1. InAlP2 (P-4m2) with Te on 3.12% of the P sites (6.8×10²⁰ cm⁻³), ordered alloy, periodic array of neutral dopants, at the undoped r2SCAN lattice, no spin-orbit coupling: TASK on r2SCAN geometries (remark: not checked against measurements) doping-induced valence band edge shift (aligned at the host cores) -0.040 eV, retained spectral weight at the valence band maximum (VBM) 99 %, Te share of the VB edge 3.0 %, shift of the conduction band minimum on doping, referenced to the host atomic cores -0.096 eV, conduction-band-edge spectral weight after doping 93 %, CBM weight on Te 1.7 %
2. P-4m2 phase of InAlP2 with zinc substituted for 6.25% of its aluminum atoms (6.8×10²⁰ dopants per cm³), ordered alloy, periodic array of neutral dopants, at the undoped r2SCAN lattice, no spin-orbit coupling: HSE06 on r2SCAN geometries (remark: not checked against measurements) doping-induced valence band edge shift (aligned at the host cores) 0.115 eV, retained spectral weight at the valence band maximum (VBM) 97 %, Zn share of the VB edge 1.3 %, shift of the conduction band minimum on doping, referenced to the host atomic cores 0.068 eV, conduction-band-edge spectral weight after doping 99 %, CBM weight on Zn 0.8 %
3. selenium-doped AlSb (F-43m) with a dopant concentration of 5.4×10²⁰ atoms/cm³ (3.12% of the antimony replaced), periodic array of neutral dopants, at the undoped r2SCAN+rVV10 lattice, no spin-orbit coupling: r²SCAN (remark: not checked against measurements; its carriers are neither clearly free nor bound) doping-induced valence band edge shift (aligned at the host cores) -0.055 eV, retained spectral weight at the valence band maximum (VBM) 97 %, Se share of the VB edge 0.8 %
4. phosphorus-doped InSb (F-43m) with a dopant concentration of 4.5×10²⁰ atoms/cm³ (3.12% of the antimony replaced), periodic array of neutral dopants, at the undoped r2SCAN+rVV10 lattice, no spin-orbit coupling: LAK on r2SCAN geometries (remark: not checked against measurements) doping-induced valence band edge shift (aligned at the host cores) -0.024 eV, retained spectral weight at the valence band maximum (VBM) 98 %, P share of the VB edge 1.1 %, shift of the conduction band minimum on doping, referenced to the host atomic cores -0.089 eV, conduction-band-edge spectral weight after doping 95 %, CBM weight on P 2.1 %
5. cubic BN (F-43m) with O on 6.25% of the N sites (5.3×10²¹ cm⁻³), periodic array of neutral dopants, at the undoped r2SCAN lattice, no spin-orbit coupling: r²SCAN (remark: not checked against measurements) doping-induced valence band edge shift (aligned at the host cores) -0.237 eV, retained spectral weight at the valence band maximum (VBM) 98 %, O share of the VB edge 3.8 %, shift of the conduction band minimum on doping, referenced to the host atomic cores -0.185 eV, conduction-band-edge spectral weight after doping 98 %, CBM weight on O 3.2 %
6. titanium-doped germanium (Fd-3m) with a substitutional dopant concentration of 6.8×10²⁰ cm⁻³ (1.56 at.%), periodic array of neutral dopants, at the undoped r2SCAN lattice, no spin-orbit coupling, conduction band edge taken at L: HSE06 on r2SCAN geometries (remark: not checked against measurements) doping-induced valence band edge shift (aligned at the host cores) -0.157 eV, retained spectral weight at the valence band maximum (VBM) 87 %, Ti share of the VB edge 7.9 %, shift of the conduction band minimum on doping, referenced to the host atomic cores 0.060 eV, conduction-band-edge spectral weight after doping 87 %, CBM weight on Ti 0.4 %
7. P63mc GaN containing 2.7×10²¹ cm⁻³ of Ti_Ga substitutional defects (6.25% of Ga sites), periodic array of neutral dopants, at the undoped r2SCAN lattice, site symmetry m, no spin-orbit coupling: TASK on r2SCAN geometries (remark: not checked against measurements; another form is close in energy, and other methods may prefer it; dopant states pin the Fermi level, so the carrier count is an estimate) doping-induced valence band edge shift (aligned at the host cores) -0.113 eV, retained spectral weight at the valence band maximum (VBM) 87 %, Ti share of the VB edge 0.7 %, VBM spin splitting (minority − majority) 0.005 eV, shift of the conduction band minimum on doping, referenced to the host atomic cores 0.098 eV, conduction-band-edge spectral weight after doping 96 %
8. ZnO (P63mc) with Tl on 6.25% of the Zn sites (2.6×10²¹ cm⁻³), periodic array of neutral dopants, at the undoped r2SCAN lattice, no spin-orbit coupling: LAK on r2SCAN geometries (remark: not checked against measurements) doping-induced valence band edge shift (aligned at the host cores) 0.019 eV, retained spectral weight at the valence band maximum (VBM) 87 %, Tl share of the VB edge 0.3 %, shift of the conduction band minimum on doping, referenced to the host atomic cores -0.736 eV, conduction-band-edge spectral weight after doping 78 %, CBM weight on Tl 23 %
9. MgZnO2 (Pmc21) with In on 12.5% of the Mg sites (2.6×10²¹ cm⁻³), ordered alloy, periodic array of neutral dopants, at the undoped r2SCAN lattice, no spin-orbit coupling: r²SCAN (remark: not checked against measurements) doping-induced valence band edge shift (aligned at the host cores) -0.069 eV, retained spectral weight at the valence band maximum (VBM) 96 %, In share of the VB edge 0.5 %, shift of the conduction band minimum on doping, referenced to the host atomic cores -0.507 eV, conduction-band-edge spectral weight after doping 93 %, CBM weight on In 17 %
10. 4H-SiC (P63mc) with Mn on 6.25% of the Si sites (3.0×10²¹ cm⁻³), periodic array of neutral dopants, site beside 4 C (quasi-cubic), at the undoped r2SCAN lattice, site symmetry 3m, no spin-orbit coupling: HSE06 on r2SCAN geometries (remark: not checked against measurements; another form is close in energy, and other methods may prefer it) doping-induced valence band edge shift (aligned at the host cores) -0.186 eV, retained spectral weight at the valence band maximum (VBM) 75 %, Mn share of the VB edge 1.5 %, VBM spin splitting (minority − majority) 0.023 eV
11. ZnSe (F-43m) with Cl on 1.56% of the Se sites (3.4×10²⁰ cm⁻³), periodic array of neutral dopants, at the undoped r2SCAN lattice, no spin-orbit coupling: TASK on r2SCAN geometries (remark: not checked against measurements) doping-induced valence band edge shift (aligned at the host cores) -0.031 eV, retained spectral weight at the valence band maximum (VBM) 96 %, Cl share of the VB edge 0.1 %, shift of the conduction band minimum on doping, referenced to the host atomic cores -0.071 eV, conduction-band-edge spectral weight after doping 99 %, CBM weight on Cl 0.8 %
12. ZnSe (F-43m) with Ga on 3.12% of the Zn sites (6.9×10²⁰ cm⁻³), periodic array of neutral dopants, at the undoped r2SCAN lattice, no spin-orbit coupling: r²SCAN (remark: not checked against measurements; its carriers are neither clearly free nor bound) doping-induced valence band edge shift (aligned at the host cores) -0.021 eV, retained spectral weight at the valence band maximum (VBM) 99 %, Ga share of the VB edge 0.2 %, VBM spin splitting (minority − majority) 0.009 eV